## CoScZrO5 (Pbam)
r²SCAN+U results
magnetization M: 0.00 μB/atom